DFT results

Task: estimate the LAK with a full core hole on r²SCAN geometries result for an O atom (of a hydroxyl; neighbours Ga at 2.09 Å (which has 5 O), Ga at 2.10 Å (5 O), Zn at 2.15 Å (4 O); H at 0.968 Å; 0.97 Å from the defect) at interstitial H (charge +1; as a hydroxyl; nearest metals Ga at 2.4 Å, Ga at 2.5 Å, Ga at 2.5 Å, Ga at 2.6 Å and Zn at 2.8 Å) in underdense amorphous InGaZnO4 of density 5.24 g/cm³ (convolved with a 1 eV broadening function, energies calibrated on the observed peak of ZnO) (remark: such values missed their lab check; a learned potential made the glass).
Answer: O K-edge onset energy (σ = 0.25 Mb) 533.70 eV, intensity-weighted mean energy of the O K-edge absorption (528–548 eV) 539.52 eV, 1st peak energy in O K-XANES (of 2 peaks) 535.8 eV and O K-edge NEXAFS peak energy (2nd peak out of 2) 542.5 eV

Q: What does LAK with a full core hole on r²SCAN geometries give for an O atom (neighbours Ga at 1.85 Å (which has 4 O), In at 2.15 Å (6 O), In at 2.18 Å (6 O); 3.21 Å from the defect) at an O vacancy (charge 0; the missing O was bonded to 2 In and 1 Ga; nearest metals Ga at 1.6 Å, In at 1.9 Å, In at 2.6 Å, In at 3.5 Å and In at 3.7 Å) in amorphous In-Ga-Zn oxide (In:Ga:Zn = 3:1:1) (1 eV broadening, energy scale calibrated to ZnO's measured peak) (remark: such values missed their lab check; a learned potential made the glass; it may ionize in a larger cell)?
A: The O K-edge onset energy (σ = 0.25 Mb) is 531.84 eV, the intensity-weighted mean energy of the O K-edge absorption (528–548 eV) is 538.28 eV, the 1st peak energy in O K-XANES (of 3 peaks) is 533.5 eV, the O K-edge NEXAFS peak energy (2nd peak out of 3) is 536.2 eV and the photon energy at the 3rd of 3 O K-edge absorption maxima is 538.2 eV.

Q: What does LAK with a full core hole on r²SCAN geometries give for an O atom (of a hydroxyl; neighbours Zn at 2.02 Å (which has 4 O), Zn at 2.09 Å (5 O), In at 2.17 Å (6 O); H at 0.996 Å; 1.0 Å from the defect) at interstitial H (charge +1; as a hydroxyl; nearest metals Zn at 2.4 Å, In at 2.6 Å, Zn at 2.6 Å, Ga at 2.7 Å and In at 2.8 Å) in amorphous In-Ga-Zn oxide (In:Ga:Zn = 2:1:1) (1 eV broadening, energy scale calibrated to ZnO's measured peak) (remark: such values missed their lab check; a learned potential made the glass; includes a lasting rearrangement of the glass)?
A: The O K-edge onset energy (σ = 0.25 Mb) is 533.52 eV, the intensity-weighted mean energy of the O K-edge absorption (528–548 eV) is 539.68 eV, the 1st peak energy in O K-XANES (of 2 peaks) is 535.5 eV and the O K-edge NEXAFS peak energy (2nd peak out of 2) is 539.0 eV.

Task: estimate the LAK with a full core hole on r²SCAN geometries result for an O atom (neighbours Ga at 1.84 Å (which has 4 O), In at 2.14 Å (4 O), In at 2.26 Å (5 O)) in a-In–Ga–Zn–O with cation ratio In:Ga:Zn = 1:2:1 (defect-free quenched configuration #2, spectral broadening 1 eV, measured ZnO peak used as the energy calibration standard) (remark: such values missed their lab check; a learned potential made the glass).
Answer: O K-edge onset energy (σ = 0.25 Mb) 531.98 eV, intensity-weighted mean energy of the O K-edge absorption (528–548 eV) 538.03 eV, 1st peak energy in O K-XANES (of 3 peaks) 533.3 eV, O K-edge NEXAFS peak energy (2nd peak out of 3) 536.3 eV and photon energy at the 3rd of 3 O K-edge absorption maxima 544.3 eV

Q: What does r²SCAN with half a core hole give for an O atom (neighbours Ga at 1.84 Å (which has 4 O), Ga at 1.86 Å (4 O), Ga at 1.94 Å (5 O)) in a-In–Ga–Zn–O with cation ratio In:Ga:Zn = 4:2:3 (defect-free quenched configuration #4, spectral broadening 1 eV, measured ZnO peak used as the energy calibration standard) (remark: such values missed their lab check; a learned potential made the glass)?
A: The O K-edge onset energy (σ = 0.25 Mb) is 532.86 eV, the intensity-weighted mean energy of the O K-edge absorption (528–548 eV) is 539.45 eV, the 1st peak energy in O K-XANES (of 2 peaks) is 537.3 eV and the O K-edge NEXAFS peak energy (2nd peak out of 2) is 540.1 eV.

Q: What does r²SCAN with half a core hole give for an O atom (neighbours In at 2.09 Å (which has 6 O), In at 2.15 Å (5 O), In at 2.17 Å (5 O), In at 2.22 Å (6 O)) in amorphous In2O3 (defect-free, quenched sample 4, 1 eV broadening, energy scale calibrated to ZnO's measured peak) (remark: such values missed their lab check; a learned potential made the glass)?
A: The O K-edge onset energy (σ = 0.25 Mb) is 531.46 eV, the intensity-weighted mean energy of the O K-edge absorption (528–548 eV) is 538.67 eV, the 1st peak energy in O K-XANES (of 4 peaks) is 533.3 eV, the O K-edge NEXAFS peak energy (2nd peak out of 4) is 535.6 eV, the photon energy at the 3rd of 4 O K-edge absorption maxima is 537.8 eV and the O K-edge NEXAFS peak position (4th of 4) is 539.9 eV.

Q: What does LAK with a full core hole on r²SCAN geometries give for an O atom (neighbours Zn at 1.93 Å (which has 4 O), In at 2.07 Å (5 O), In at 2.12 Å (5 O)) in a-In–Ga–Zn–O with cation ratio In:Ga:Zn = 5:1:6 (defect-free quenched configuration #4, spectral broadening 1 eV, measured ZnO peak used as the energy calibration standard) (remark: such values missed their lab check; a learned potential made the glass)?
A: The O K-edge onset energy (σ = 0.25 Mb) is 531.31 eV, the intensity-weighted mean energy of the O K-edge absorption (528–548 eV) is 538.35 eV, the 1st peak energy in O K-XANES (of 3 peaks) is 533.1 eV, the O K-edge NEXAFS peak energy (2nd peak out of 3) is 537.5 eV and the photon energy at the 3rd of 3 O K-edge absorption maxima is 546.0 eV.

Task: estimate the r²SCAN with a full core hole result for an O atom (neighbours Zn at 1.91 Å (which has 4 O), Zn at 2.02 Å (5 O), Zn at 2.06 Å (4 O), In at 2.23 Å (6 O)) in In-Zn-O in the amorphous phase (In:Zn at. ratio 1:1) (defect-free quenched configuration #4, spectral broadening 1 eV, measured ZnO peak used as the energy calibration standard) (remark: such values missed their lab check; a learned potential made the glass).
Answer: O K-edge onset energy (σ = 0.25 Mb) 531.73 eV, intensity-weighted mean energy of the O K-edge absorption (528–548 eV) 538.51 eV, 1st peak energy in O K-XANES (of 2 peaks) 534.7 eV and O K-edge NEXAFS peak energy (2nd peak out of 2) 543.8 eV

Q: What does LAK with a full core hole on r²SCAN geometries give for the mean spectrum of 8 random O atoms in In-Ga-O in the amorphous phase (In:Ga at. ratio 3:1) (defect-free quenched configuration #2, spectral broadening 1 eV, measured ZnO peak used as the energy calibration standard) (remark: such values missed their lab check; a learned potential made the glass)?
A: The O K-edge onset energy (σ = 0.25 Mb) is 531.62 eV, the intensity-weighted mean energy of the O K-edge absorption (528–548 eV) is 538.18 eV and the O K-edge XAS peak position (only peak) is 533.4 eV.

Task: estimate the LAK with a full core hole on r²SCAN geometries result for an O atom (neighbours Zn at 1.92 Å (which has 4 O), Zn at 1.93 Å (4 O), Zn at 1.96 Å (4 O), Zn at 2.02 Å (5 O)) in In-Zn-O in the amorphous phase (In:Zn at. ratio 1:3) (defect-free quenched configuration #1, spectral broadening 1 eV, measured ZnO peak used as the energy calibration standard) (remark: such values missed their lab check; a learned potential made the glass).
Answer: O K-edge onset energy (σ = 0.25 Mb) 532.15 eV, intensity-weighted mean energy of the O K-edge absorption (528–548 eV) 538.83 eV, 1st peak energy in O K-XANES (of 3 peaks) 534.1 eV, O K-edge NEXAFS peak energy (2nd peak out of 3) 536.4 eV and photon energy at the 3rd of 3 O K-edge absorption maxima 538.4 eV

Task: estimate the r²SCAN with a full core hole result for an O atom (neighbours Zn at 2.01 Å (which has 4 O), Zn at 2.02 Å (4 O), Zn at 2.05 Å (4 O), Zn at 2.07 Å (4 O); 1.93 Å from the defect) at an O vacancy (charge +2; the missing O was bonded to 4 Zn; nearest metals Zn at 2.0 Å, Zn at 2.1 Å, Zn at 2.2 Å, Zn at 2.8 Å and Zn at 3.3 Å) in a-In–Ga–Zn–O with cation ratio In:Ga:Zn = 1:1:4 (convolved with a 1 eV broadening function, energies calibrated on the observed peak of ZnO) (remark: such values missed their lab check; a learned potential made the glass).
Answer: O K-edge onset energy (σ = 0.25 Mb) 531.56 eV, intensity-weighted mean energy of the O K-edge absorption (528–548 eV) 538.53 eV, 1st peak energy in O K-XANES (of 3 peaks) 534.5 eV, O K-edge NEXAFS peak energy (2nd peak out of 3) 538.4 eV and photon energy at the 3rd of 3 O K-edge absorption maxima 542.2 eV

Q: What does r²SCAN with a full core hole give for an O atom (neighbours Zn at 1.88 Å (which has 4 O), Zn at 1.95 Å (4 O), In at 2.12 Å (5 O)) in a-In–Ga–Zn–O with cation ratio In:Ga:Zn = 1:3:2 (defect-free quenched configuration #2, spectral broadening 1 eV, measured ZnO peak used as the energy calibration standard) (remark: such values missed their lab check; a learned potential made the glass)?
A: The O K-edge onset energy (σ = 0.25 Mb) is 531.06 eV, the intensity-weighted mean energy of the O K-edge absorption (528–548 eV) is 538.56 eV, the 1st peak energy in O K-XANES (of 5 peaks) is 532.4 eV, the O K-edge NEXAFS peak energy (2nd peak out of 5) is 535.1 eV, the photon energy at the 3rd of 5 O K-edge absorption maxima is 538.1 eV and the O K-edge NEXAFS peak position (4th of 5) is 540.7 eV.